Computed values

We ran HSE06 on O_i close to the Si(110)–SiO2 boundary (4.8 Å into the amorphous SiO2 from interface 1, bonded to 2 Si at charge 0, bonded to 2 Si at charge -2) (remark: one site in one model; one charge is only metastable; the defect moves or rebonds away from this site; not converged with the cell's size; its depth differs with its charge; this method missed its lab check) and found that its transition level above valence band of Si (-1/-2) is -0.71 eV, its transition level below conduction band of Si (-1/-2) is 1.84 eV, its transition level above valence band of amorphous SiO2 (-1/-2) is 2.88 eV and its transition level below conduction band of amorphous SiO2 (-1/-2) is 4.59 eV.
We ran TASK on a silicon vacancy close to the Si(001)/HfSiO4 interface (8.6 Å into the Si from interface 1, the upper (001) face of Si against HfSiO4, at a site bonded to 4 Si) (remark: one site in one model; one charge is only metastable; a nearby site is lower; a lower state of another sort isn't counted; the same calculation in HSE06 missed its lab check) and found that its transition level above valence band of Si (+2/+1) is -0.51 eV.